Simulation summary

r2SCAN + Landauer transport gives the Ir2Si-terminated MnP-type IrSi(101) / 7.3 O atoms per nm² / Ir2Si-terminated MnP-type IrSi(101) junction (listed from the bottom up, close-packed rows parallel, the two leads aligned) (remark: this method missed its lab check on sharp joins of pure metals; an idealized interface; may not be converged; a lower structure may exist) an area-normalized resistance of 12.0 fΩ m², a ⟨R⟩, average electron reflection probability of 74.7 % and a Landauer conductance per unit area of 0.06209 ×10¹⁵ S/m².